Crystal; Space group; System; Method; Result
Hf5ZrN6; P2/m; +2.25% shear strain between [010] and [001]; PBEsol; "electronic density of states near the Fermi level (within about 0.4 eV) 0.290 states/eV per atom; strain energy per atom 3.806 meV/atom; shear stress σs 4.794 GPa"
TaV₇N₈; No. 42; -; LAK; electronic density of states near the Fermi level (within about 0.4 eV) 0.126 states/eV per atom
Ti3C2Si; P63/mmc; -; PBE; electronic density of states near the Fermi level (within about 0.4 eV) 0.303 states/eV per atom
WNb₃S₈; No. 187; -; GFN1-xTB (tight binding); electronic density of states near the Fermi level (within about 0.4 eV) 0.724 states/eV per atom